Simulation summary

r2SCAN+rVV10 predicts that a C atom (in a molecule with no bond to the surface; bonded to H, 2 C and Ru; C-C 1.44 to 1.52 Å, C-Ru 2.15 Å; one of 4 alike) of intact adsorbed (benzene)(1,3-cyclohexadiene)ruthenium on amorphous Al$_2$O$_3$ surface at a coverage of 7.2 OH per nm² (θ = 0.90 nm⁻²) (remark: one small patch, and a learned potential made the glass; the surface is metastable, as it has a lower form) has a bond length d(C-H) of 1.09 angstrom and a height along the surface normal, measured from the adsorbate-free slab's topmost heavy atom of 0.3 angstrom.
r2SCAN+rVV10 gives a C atom (in C9H17N2Zr; bonded to H, 2 C and Zr; one of 5 alike) of reacted ZrCp(NMe2)3 (split into C9H17FN2Zr (with F from the slab, with no bond to the surface) and C2H6N (on Si)) on F-terminated α-cristobalite SiO$_2$(101) (4.9 F/nm²) (θ = 0.61 nm⁻²) (remark: other products may be lower) a bond length d(C-H) of 1.08 angstrom, a C–C bond length of 1.42 angstrom, a bond length d(C-Zr) of 2.51 angstrom and a height along the surface normal, measured from the adsorbate-free slab's topmost heavy atom of 3.0 angstrom.
r2SCAN+rVV10 gives a C atom (bonded to 3 H and S) of intact adsorbed MeSH on bare Ge(100) slab with p(2×2) dimer buckling (θ = 0.78 nm⁻²) a bond length d(C-H) of 1.09 angstrom, a bond length d(C-S) of 1.81 angstrom and a height along the surface normal, measured from the adsorbate-free slab's topmost heavy atom of 1.5 angstrom.
r2SCAN+rVV10 predicts that a C atom (in C6H14O3V; bonded to H, O and 2 C; one of 2 alike) of the adsorbed product of the step N-H* + VO(OiPr)3 → N-VO(OiPr)2* + iPrOH on NH$_2$- and NH-covered beta-phase Si$_3$N$_4$(0001) (6.0 and 6.0 per nm², respectively) (θ = 0.67 nm⁻²) (remark: the product may have lower forms) has a bond length d(C-H) of 1.10 angstrom, a bond length d(C-O) of 1.43 angstrom, a C–C bond length of 1.52 angstrom and a height along the surface normal, measured from the adsorbate-free slab's topmost heavy atom of 2.6 angstrom.
r2SCAN+rVV10 predicts that a C atom (bonded to 3 H and C; C-C 1.52 Å) of intact adsorbed Ru(EtCp)2 on amorphous HfO2 with 6.7 F per nm² (coverage 0.84 per nm²) (remark: one small patch, and a learned potential made the glass; the surface is metastable, as it has a lower form) has a bond length d(C-H) of 1.09 angstrom and a height along the surface normal, measured from the adsorbate-free slab's topmost heavy atom of 0.7 angstrom.